Computed values

* LaFe2Si (space group R3m), (11-20) surface, 5.9 Å film: HSE12s (remark: doubtful: it includes the strain energy of another functional's geometry) surface energy 1.03 J/m²
* Mg3Ir2PdIn3 (space group P-62m), (10-10) surface, 6.6 Å film: PBEsol surface energy 1.41 J/m²
* Ti2Ru5Al3 (space group P2/m), (110) surface, 11.1 Å film: PBEsol surface energy 2.97 J/m²
* Cr2Rh5 (space group #15), (001) surface, 13.5 Å film: r2SCAN (remark: doubtful) surface energy 1.85 J/m²
* Ti2MoAl (space group #123), (110) surface, 6.8 Å film: PBEsol surface energy 2.31 J/m²
* Pd4AuIn (space group #12), (010) surface, 3.9 Å film: PBEsol surface energy 1.69 J/m²
* Zr3Ag5 (space group #123), (110) surface, 4.7 Å film: EAM (force field) surface energy 1.10 J/m²
* LiCaGaF6 (space group #149), (11-20) surface, 5.1 Å film: r²SCAN-L (remark: doubtful: it includes the strain energy of another functional's geometry) surface energy 0.75 J/m²